Crystal & Symmetry & Case & Method & Remark & Result & expt. \\
\hline
Pd9Fe2Hf & P4/mmm & +2% (110) biaxial strain, out-of-plane dimension fixed & HSE12s & - & calculated band gap 0.00 eV & - \\
WLi4Cs2O6 & P-3m1 & - & PET-OMat-S (machine-learned potential) & - & mean atomic volume 13.9 Å³/atom & - \\
Li3MgRh4Zn4 & Cm & - & DFT-LDA & - & density of states N(E) averaged over approximately EF ± 0.4 eV 0.483 states/eV per atom & - \\
Zn4PdPt5 & P4/mmm & - & MACE-MPA-0 (machine-learned potential) & - & bulk modulus K 179 GPa & - \\
Mn2CoCd & F-43m & - & SevenNet-0 (machine-learned potential) & not the ground state; without LO-TO splitting & ω_max(Γ) 202 1/cm & - \\
rocksalt indium(III) arsenide & - & under 2 GPa & BLYP & - & density of states N(E) averaged over approximately EF ± 0.2 eV 0.673 states/eV per atom; ⟨vF⟩ 7.465 10⁵ m/s & - \\
IrPdBaSi2 & I-4m2 & - & PET-OMat-S (machine-learned potential) & - & mean atomic volume 21.3 Å³/atom & - \\
L10 FeNi & - & sheared by +3.38% between the [001] and [100] axes & HSE06 hybrid DFT & - & density of states N(E) averaged over approximately EF ± 0.2 eV 0.370 states/eV per atom; degree of spin polarisation around EF -49.05 %; largest on-site spin moment 3.038 μ_B & unstrained Fe0.5Ni0.5 (alloy, Fm-3m): ordered moment 2.6 μB (for Fe, neutron diffraction and magnetometry) \\
ordered SnS0.4Se0.2Te0.4 & C2/m & - & GGA-PBEsol & - & formation energy per atom -0.37 eV atom⁻¹ & - \\
germanium carbide & P-4m2 & - & HSE06 hybrid DFT & - & calculated band gap 0.00 eV & - \\
sodium manganese dioxide & P-1 & - & PBE0 & - & net magnetization 0.00 μB per atom & - \\
MnGe2SSe2 & Imm2 & - & GGA-PBEsol & - & net magnetization 0.83 μB per atom & - \\
BaSrPbF6 & Imm2 & +2% uniaxial strain along [100] & rVV10 & - & calculated lowest direct bandgap 5.013 eV & - \\
TaLaMg2O6 & R-3 & - & HSE06 hybrid DFT & - & photon energy at which the absorption coefficient reaches 10 μm⁻¹ 6.109 eV; reflectivity R(λ = 589 nm) 9.961 %; index of refraction at 589 nm 1.922; extinction coefficient at 589 nm 0.000; index of refraction at 193 nm 2.924; extinction coefficient at 193 nm 0.775 & - \\
CH4N2Se & P4/nmm & - & HSE06+D3(BJ) & - & mean atomic volume 11.8 Å³/atom & - \\
Sc2GaF9 & P-3m1 & -3.6% uniaxial strain along [0001] & DFT-LDA & doubtful & reciprocal of the direction-averaged inverse hole effective mass 3.003 mₑ & - \\
Pt3NiCo4 & Cm & - & r2SCAN meta-GGA & - & density of states N(E) averaged over approximately EF ± 0.2 eV 0.705 states/eV per atom; degree of spin polarisation around EF -63.07 %; largest on-site spin moment 2.080 μ_B & - \\
TiMnSb2 & P-3m1 & up-up-down spin configuration & MS-B86bl & - & net magnetization 0.34 μB per atom & - \\
TaTcIrAl & P4/nmm & - & PET-MAD-S 1.6 (machine-learned potential) & - & ΔE vs. F-43m order 35.97 meV atom⁻¹ & - \\
Pt2NiAgAl6 & P3m1 & - & EAM (force field) & - & lowest q = 0 optical phonon frequency ν_opt (minus sign if imaginary) 15.87 1/cm & - \\
MgZn2InGaO6 & Pm & - & GGA-PBEsol & - & calculated lowest direct bandgap 0.890 eV & - \\
Ni2Co3Cu & Amm2 & - & EAM (force field) & - & bulk modulus K 168 GPa & - \\
Au3V & Pm-3m & two-up, two-down spin sequence & GGA-PBEsol & - & net magnetization 0.00 μB per atom & - \\
CsRbAs2O5 & P1 & - & r2SCAN meta-GGA & doubtful: it includes the strain energy of another functional's geometry & formation energy per atom -1.60 eV atom⁻¹ & - \\
CSe2 & P42/mnm & at 2 GPa & r²SCAN+D4 & - & calculated lowest direct bandgap 1.964 eV & - \\
ordered PbS0.25Se0.25Te0.5 & Imma & sheared by +1.5% between the [010] and [001] axes & GGA-PBEsol & - & effective mass of electrons 0.11 mₑ & - \\
Ga3Pd4La2Si & P-4m2 & - & GGA-PBEsol & without LO-TO splitting & ω_max(Γ) 281 1/cm & - \\
AuKSe & Cmcm & - & RPA@r²SCAN & - & formation energy per atom -0.80 eV atom⁻¹ & - \\
Pd7Mo & I4/mmm & -2.25% (100) biaxial strain & GFN1-xTB (tight binding) & - & E(ε) − E(0) 8.221 meV atom⁻¹; direction-averaged in-plane stress σip (positive for tension) -4.002 GPa & - \\
ordered Sc0.2In0.6Al0.2N & Imm2 & +1% (001) biaxial strain & MACE-MPA-0 (machine-learned potential) & - & E(ε) − E(0) 1.113 meV atom⁻¹; direction-averaged in-plane stress σip (positive for tension) 1.196 GPa & - \\
half-Heusler NiYSb & - & - & GGA-PBEsol & - & reciprocal of the direction-averaged inverse hole effective mass 0.257 mₑ & - \\
Sc4InC2Pb & P-6m2 & - & HSE06 hybrid DFT & - & lowest q = 0 optical phonon frequency ν_opt (minus sign if imaginary) 49.98 1/cm & - \\